[v2-sregTM] Al5 Co1 (10-10) (P-3m1), thickness t = 9.7 Å: calculated band gap Eg = 0.00 eV
[r2SCAN meta-GGA] Al3 Ru1 Sn2 Y3 (P-62m): calculated band gap Eg = 0.00 eV
[MS-B86bl] La2Cu6Al (P-3m1): calculated band gap Eg = 0.00 eV
[SCAN] Br2 Cl4 Cs2 Ge1 (I4/mmm): calculated band gap Eg = 1.85 eV
[HSE06 hybrid DFT] Cd4 Mg1 S3 Te2 (1 0 0) (I-4m2), thickness t = 4.3 Å: calculated band gap Eg = 2.40 eV
[PBEsol+D3(BJ)] S2 Se1 Zn3 (1 1 0) (Cmc2_1), thickness t = 7.6 Å: calculated band gap Eg = 2.40 eV
[HSE06 hybrid DFT] Hf2 P1 Se1 (11-20) (R3m), thickness t = 7.2 Å: calculated band gap Eg = 0.00 eV
[r2SCAN meta-GGA] Ti1 Zn3 (0001) (P6_3/mmc), thickness t = 8.5 Å: calculated band gap Eg = 0.00 eV
[r2SCAN meta-GGA] Ca1 Ge2 La1 Ni4 (11-20) (P-6m2), thickness t = 4.1 Å: calculated band gap Eg = 0.00 eV
[DFT (PBEsol)] Al1 In2 N4 Sc1 (R3m): calculated band gap Eg = 1.55 eV
[HSE06 hybrid DFT] Cs2 H4 Pd1 (P4_2/mnm): calculated band gap Eg = 4.17 eV
[MS-B86bl] Y6AsN2S2 (C2/m), (110) surface, 15.9 Å film: calculated band gap Eg = 0.00 eV
[HSE06 hybrid DFT] Br2 Cl4 Cs2 Mn1 (I4/mmm): calculated band gap Eg = 1.52 eV
[DFT (PBEsol)] As1 Li3 (0001) (P6_3/mmc), thickness t = 7.8 Å: calculated band gap Eg = 1.28 eV
[HISS] Au6 Bi1 Sn3 (Cmc2_1): calculated band gap Eg = 0.00 eV
[GW (G₀W₀@r2SCAN)] S4 Sn1 Zr1 (Pmc2_1): calculated band gap Eg = 1.28 eV